Calculated properties

a-InGaZnO₄ obtained at a quenching rate of 270 K ps⁻¹, O atom (bonded to 2 Ga and 1 Zn; 2.94 Å from the defect) at interstitial H (charge -1; as a hydroxyl; nearest metals Ga at 2.3 Å, Ga at 2.6 Å, In at 2.9 Å, Ga at 2.9 Å and Zn at 3.0 Å); r2SCAN meta-GGA (remark: not checked against measurements; a learned potential made the glass; metals trap two of the electrons, and in HSE06 such forms are almost never as stable as charge +1; includes a lasting rearrangement of the glass; without the cell's charged background, about 0.2 eV higher per unit of positive charge; with the core hole its sign may differ); ΔEB(O 1s, initial state) with respect to the pristine-film O average 0.06 eV; ΔEB(O 1s, initial state) with respect to the same site in the defect-free cell -0.01 eV